Within LDA, wz-ZnO with a cation-site Be concentration of 41.7% (stress-free, one quasi-random Zn28Be20O48 cell) (remark: not checked against measurements) is found to have an ε_⊥^S (static, E ⊥ c) of 8.72 and a c-axis static dielectric constant, strain-clamped of 9.22. Within HSE06 on r²SCAN+rVV10 geometries, a slab model of the orthorhombic Pca21 HfO2 (111) surface (free-standing, 3 cation layers) (polar axis c, with 4 H2O taken up on each face and 1 × (H⁺ taken off on the positive face and H⁺ added on the negative face) per 45 Å² cell) (remark: not checked against measurements; some molecules are loosely bound and turn easily; sensitive to the arrangement of H; the k-mesh can miss a band edge) is found to have an ionisation energy E_I on the P+ side of 6.95 eV and an ionisation potential at the negatively polarised face of 6.03 eV. the breaking of the silicon–oxygen bond of SiF3–OB(OH)2, a molecular model of borosilicate glass, by solvent water (3 further explicit waters, in pure water, associative path) was studied in ωB97M-V/SMD//B3LYP-D4 (remark: this method missed its lab check), where its activation free energy at 25 °C (largest rise from the reactants or any earlier minimum) equals 28.6 kJ mol⁻¹ and its log10 of the reaction rate per bond in 1/s from the Eyring equation for pure water at 25 °C equals 7.8. Within HSE06 + one-dimensional multiphonon theory, Ir on Ga's site in wurtzite GaN (P63mc) (net spin 0 μB at charge +2 and 1 μB at charge +1) (remark: such values missed their lab check badly, and real capture can be far faster) is found to have a hole trapping cross-section at 300 K, direct multiphonon mechanism, trap charge +1 before capture of 3e-19 cm², a hole trapping cross-section at 150 K, direct multiphonon mechanism, trap charge +1 before capture of 2.8e-20 cm², a hole trapping cross-section at 450 K, direct multiphonon mechanism, trap charge +1 before capture of 1.4e-18 cm², a direct multiphonon rate coefficient for hole capture at T = 300 K into the defect with initial charge q = +1 of 3.1e-12 cm³/s and an apparent activation energy E_σ for hole capture at charge +1, from the cross-section near 300 K of 0.10 eV. The reaction O-H* + Hf(MeCp)2Me(OMe) → O-Hf(MeCp)2(OMe)* + CH4 (first ligand exchange) on α-cristobalite SiO2(101) surface with a single-silanol density of 4.9 nm⁻² (1.63 nm² cell) was studied in HSE06-D3(BJ)//r²SCAN+rVV10 (remark: not checked against measurements), where its binding energy before reaction (negative if bound) equals -1.29 eV, its energy of the separated products relative to the separated reactants equals -2.63 eV, its E_rxn at the most stable site found (separated products vs. separated reactants) equals -2.69 eV, its product-complex energy relative to the separated reactants (products adsorbed, not yet desorbed) equals -2.66 eV and its energy of desorption of the gaseous product equals 0.03 eV. The reaction O-[C4H12NSi]* + MoO2Cl2 → O-MoOCl2(O[C4H12NSi])* at a full inhibitor layer of (dimethylamino)trimethylsilane (bound by SiMe3(NMe2) → SiC4H12N* + CH3*; 0.9 per nm²) on pristine amorphous Al2O3 (1.11 nm² cell, gas at 10 Pa) was studied in transition-state theory on r²SCAN+rVV10 (remark: not checked against measurements; an unconfirmed saddle; one patch of a glass that a learned potential made; with estimated vibrations), where its log10 of the prefactor of the reaction from the adsorbed state in s⁻¹ at 400 °C equals 13.2 and its log10 of the first-order rate constant for reaction of the adsorbed species, in s⁻¹, at 400 °C equals -7.6. Within HSE06 on r²SCAN geometries, an O atom (bonded to 2 In and 2 Zn; 3.31 Å from the defect) at interstitial H (charge +1; as a hydroxyl; nearest metals Zn at 2.3 Å, Zn at 2.4 Å, Zn at 2.8 Å, In at 2.9 Å and Zn at 2.9 Å) in amorphous phase of In-Ga-Zn-O with 4:2:3 cation stoichiometry (remark: such values missed their lab check; a learned potential made the glass) is found to have a C_Q(¹⁷O) of 2.45 MHz. Within ωB97M-V//ωB97X-D3(BJ), the gas-phase dissociation Si(tBu)Cl3⁻ → Si(tBu)Cl2 + Cl⁻ (remark: not checked against measurements) is found to have a 0 K dissociation energy of 1.48 eV. Within r²SCAN+rVV10, the reaction HfI4 → HfI3* + I* at a full inhibitor layer of 3-hexyne (bound by hexyne → C6H9* + ½ H2; 3.4 per nm²), less one molecule per cell, on clean W(110) (1.48 nm² cell) (remark: an unconfirmed saddle) is found to have a partial charge of the reacting Hf atom at the transition state from Bader analysis of 1.77 e and a partial charge of the reacting I atom at the transition state from Bader analysis of -0.35 e. the gas-phase reaction Mo(CO)5 + SiH3NHSiH3 → MoH(N(SiH3)2)(CO)5 (second reactant: a molecular model of an imide bridge; surface modeled: silicon nitride) was studied in ωB97X-D3(BJ) (remark: the product's new H bridges the metal and a ligand's carbon), where its Mo Hirshfeld charge (product) equals 0.34 e. Within HISS, Cu on a lattice site in carbon (C) (#227) (net spin 2 μB at charge +1 and 3 μB at charge 0) (remark: the spin is unsure; such values missed their lab check) is found to have a classical (Franck-Condon) emission energy for radiative electron capture at charge +1 of 4.85 eV, a vertical photoionisation energy for electron release from charge state 0 of 5.23 eV, a vertical emission energy for radiative hole capture at charge state 0 of 0.79 eV and a vertical photoionization energy for hole emission from charge state +1 of 1.17 eV. An interstitial Ta atom in α-arsenic(III) selenide (with the pure elements as reservoirs) was studied in r²SCAN+rVV10 with HSE06 band edges (remark: a lower state may be missing; not checked against measurements), where its formation energy for E_F in the middle of the band gap equals 0.32 eV and its favored charge state for the Fermi level at the gap center equals 1 e.